Computed values

electron-induced heterolytic cleavage BCl$_2$(NCO) → BCl(NCO)⁺ + Cl⁻ in the gas phase by r2SCAN-D4//ωB97X-D3(BJ) (remark: not checked against measurements) => thermodynamic threshold energy at 0 K 8.45 eV
gaseous iPr-amd⁻, singlet, anion of: the neutral radical of the N,N'-diisopropylacetamidinato ligand by ωB97X-D3(BJ) => shortest distance between bonded carbon and hydrogen atoms 1.098 Å, longest C-H bond 1.113 Å, bonded C–C distance 1.535 Å, shortest distance between bonded carbon and nitrogen atoms 1.324 Å, longest C-N bond 1.449 Å